Within r2SCAN, the (02-21) surface of K3Ca12Bi4Se3Br9 (space group R32) is found to have a surface energy of 0.33 J/m2.